The (101) surface of Cs2SnBr2I4 (I4/mmm) (13.6 Å film) was studied in PBE, where its mean nearest-neighbour (NN) spacing equals 3.030 Å, its vertical distance between the film's topmost and bottommost nuclei equals 10.36 Å and its shortest interatomic distance d_min equals 2.677 Å.
Within PBEsol, the (101̄0) surface of Ti₃CN₂ (#164) (10.4 Å film) is found to have a surface energy γ of 3.38 J m-2.